Computed values

LiYRhAs [F-43m]
functional: PET-MAD-S 1.6 (machine-learned potential)
Hill-averaged shear modulus G_H: 20.33 GPa
Hill Young's modulus E_H: 57.19 GPa
C11: 113.0 GPa
C12: 96.97 GPa
C44: 37.13 GPa
Poisson's ratio from the Hill-averaged bulk and shear moduli: 0.407

Sn3Si11 [I-4m2]
functional: PET-OMat-S (machine-learned potential)
Hill-averaged shear modulus G_H: 43.68 GPa
Hill Young's modulus E_H: 108.9 GPa
C11: 134.5 GPa
C12: 30.00 GPa
C13: 51.05 GPa
C33: 111.9 GPa

AgY2ScC [P4/mmm]
functional: PET-MAD-S 1.6 (machine-learned potential)
Hill-averaged shear modulus G_H: 49.86 GPa
Hill Young's modulus E_H: 124.1 GPa
C11: 162.6 GPa
C12: 25.80 GPa
C13: 41.81 GPa
C33: 189.2 GPa

BaAlSiN3 [P21]
functional: PET-MAD-S 1.6 (machine-learned potential)
Hill-averaged shear modulus G_H: 112.2 GPa
Hill Young's modulus E_H: 272.9 GPa
Poisson's ratio from the Hill-averaged bulk and shear moduli: 0.217
polycrystalline longitudinal elastic wave velocity v_l: 7.800 km/s
transverse acoustic velocity v_T in polycrystalline form: 4.691 km/s
Debye temperature Θ_D from the average sound velocity: 661.5 K

sylvanite (AuAgTe4)
functional: PBEsol
Hill-averaged shear modulus G_H: 21.94 GPa
Hill Young's modulus E_H: 54.93 GPa
Poisson's ratio from the Hill-averaged bulk and shear moduli: 0.252
polycrystalline longitudinal elastic wave velocity v_l: 2.807 km/s
transverse acoustic velocity v_T in polycrystalline form: 1.617 km/s
Debye temperature Θ_D from the average sound velocity: 178.5 K

ordered Mg0.75Hg0.25Se0.5Te0.5 [R3m]
functional: PET-OMat-S+D3(BJ) (machine-learned potential)
Hill-averaged shear modulus G_H: 13.30 GPa
Hill Young's modulus E_H: 36.07 GPa
C11: 62.60 GPa
C12: 31.72 GPa
C13: 30.23 GPa
C33: 65.59 GPa

Cd3HgSeS2Te [Cm]
functional: Stillinger-Weber (force field)
Hill-averaged shear modulus G_H: 28.22 GPa
Hill Young's modulus E_H: 72.06 GPa
max. Γ phonon freq. (computed cell): 357.4 cm-1
E_mix (ref. Cd3HgSe3Te and Cd3HgS3Te, both Cm): 2.411 meV per atom
Poisson's ratio from the Hill-averaged bulk and shear moduli: 0.277
polycrystalline longitudinal elastic wave velocity v_l: 3.882 km/s

TaRu3Al2 [P4/mmm]
functional: PET-MAD-S 1.6 (machine-learned potential)
Hill-averaged shear modulus G_H: 119.3 GPa
Hill Young's modulus E_H: 300.5 GPa
C11: 388.7 GPa
C12: 132.6 GPa
C13: 106.4 GPa
C33: 400.4 GPa

rock-salt CaO [Fm-3m]
functional: r²SCAN
Hill-averaged shear modulus G_H: 82.11 GPa
Hill Young's modulus E_H: 199.7 GPa
C11: 234.6 GPa
C12: 58.38 GPa
C44: 78.34 GPa
measured: shear modulus 81.2 GPa (lime, 298 K, isotropic average), Young's modulus 181 GPa (polycrystal, 273 K), C11 223 GPa (NaCl type, single crystal, 298 K), C12 62.4 GPa (B1, single crystal, 295 K), C44 81 GPa (NaCl type, single crystal, 298 K)

ordered HgS0.5Se0.25Te0.25 [P-4m2]
functional: PET-MAD-S 1.6 (machine-learned potential)
Hill-averaged shear modulus G_H: 13.82 GPa
Hill Young's modulus E_H: 37.82 GPa
C11: 73.42 GPa
C12: 28.25 GPa
C13: 42.82 GPa
C33: 56.61 GPa

ordered HgS0.25Se0.5Te0.25 [P-4m2]
functional: GAM
Hill-averaged shear modulus G_H: 12.42 GPa
Hill Young's modulus E_H: 33.15 GPa
C11: 54.27 GPa
C12: 17.99 GPa
C13: 28.35 GPa
C33: 42.11 GPa

InGaNAs [P3m1]
functional: MACE-MPA-0 (machine-learned potential)
Hill-averaged shear modulus G_H: 31.83 GPa
Hill Young's modulus E_H: 84.30 GPa
C11: 121.0 GPa
C12: 56.72 GPa
C13: 56.69 GPa
C33: 138.1 GPa

Zr6MoSn [Pm-3]
functional: PET-MAD-S 1.6 (machine-learned potential)
Hill-averaged shear modulus G_H: 43.04 GPa
Hill Young's modulus E_H: 112.8 GPa
C11: 160.6 GPa
C12: 68.55 GPa
C44: 41.17 GPa
Poisson's ratio from the Hill-averaged bulk and shear moduli: 0.310

ordered Cd0.25Zn0.75Te0.25S0.75 [Amm2]
functional: PBEsol
Hill-averaged shear modulus G_H: 24.27 GPa
Hill Young's modulus E_H: 64.36 GPa
max. Γ phonon freq. (computed cell): 297.6 cm-1
E_mix (ref. CdZn3S4 and CdZn3Te4, both Amm2): 82.82 meV per atom
Poisson's ratio from the Hill-averaged bulk and shear moduli: 0.326
polycrystalline longitudinal elastic wave velocity v_l: 4.386 km/s

Sc2GeN [P63/mmc]
functional: MACE-MPA-0 (machine-learned potential)
Hill-averaged shear modulus G_H: 70.59 GPa
Hill Young's modulus E_H: 176.1 GPa
C11: 198.2 GPa
C12: 66.49 GPa
C13: 73.56 GPa
C33: 222.4 GPa

Mg2GeSe4 [Fd-3m]
functional: PBEsol
Hill-averaged shear modulus G_H: 22.16 GPa
Hill Young's modulus E_H: 59.10 GPa
C11: 81.54 GPa
C12: 48.03 GPa
C44: 26.71 GPa
Poisson's ratio from the Hill-averaged bulk and shear moduli: 0.334

RbLiHgSe2 [I-4m2]
functional: PET-OMAD-S (machine-learned potential)
Hill-averaged shear modulus G_H: 12.25 GPa
Hill Young's modulus E_H: 31.38 GPa
C11: 54.04 GPa
C12: 8.97 GPa
C13: 14.08 GPa
C33: 34.94 GPa

Pt2CoNiCu2Al4 [Cm]
functional: PET-OMat-S (machine-learned potential)
Hill-averaged shear modulus G_H: 50.35 GPa
Hill Young's modulus E_H: 135.1 GPa
max. Γ phonon freq. (computed cell): 382.9 cm-1
E_mix (ref. PtNiCuAl2 and PtCoCuAl2, both P3m1): 0.185 meV per atom
Poisson's ratio from the Hill-averaged bulk and shear moduli: 0.342
polycrystalline longitudinal elastic wave velocity v_l: 4.986 km/s

W6AlGe [Pm-3]
functional: MACE-MPA-0 (machine-learned potential)
Hill-averaged shear modulus G_H: 118.2 GPa
Hill Young's modulus E_H: 315.7 GPa
C11: 545.9 GPa
C12: 208.2 GPa
C44: 92.77 GPa
Poisson's ratio from the Hill-averaged bulk and shear moduli: 0.336

BaCa3BiTe2Br [Immm]
functional: PET-OMat-S (machine-learned potential)
Hill-averaged shear modulus G_H: 17.28 GPa
Hill Young's modulus E_H: 43.09 GPa
max. Γ phonon freq. (computed cell): 157.4 cm-1
E_mix (ref. Ba4BiTe2Br and Ca4BiTe2Br, both I4/mmm): 37.46 meV per atom
Poisson's ratio from the Hill-averaged bulk and shear moduli: 0.247
polycrystalline longitudinal elastic wave velocity v_l: 3.340 km/s

GaRhF6 [R-3]
functional: PBEsol
Hill-averaged shear modulus G_H: 40.06 GPa
Hill Young's modulus E_H: 94.42 GPa
C11: 89.35 GPa
C12: 0.70 GPa
C13: 44.31 GPa

ordered Mg0.75Hg0.25O [Cmmm]
functional: SevenNet-0 (machine-learned potential)
Hill-averaged shear modulus G_H: 35.46 GPa
Hill Young's modulus E_H: 98.74 GPa
Poisson's ratio from the Hill-averaged bulk and shear moduli: 0.392
polycrystalline longitudinal elastic wave velocity v_l: 5.659 km/s
transverse acoustic velocity v_T in polycrystalline form: 2.381 km/s
Debye temperature Θ_D from the average sound velocity: 358.3 K

Cu2GaAlTe4 [I-4]
functional: MACE-MPA-0 (machine-learned potential)
Hill-averaged shear modulus G_H: 22.76 GPa
Hill Young's modulus E_H: 59.10 GPa
C11: 67.57 GPa
C12: 38.27 GPa
C13: 39.74 GPa
C33: 69.31 GPa

MgPb2Sn2Se5 [R3m]
functional: PET-OMat-S (machine-learned potential)
Hill-averaged shear modulus G_H: 22.61 GPa
Hill Young's modulus E_H: 58.57 GPa
C11: 70.88 GPa
C12: 29.83 GPa
C13: 38.70 GPa
C33: 73.93 GPa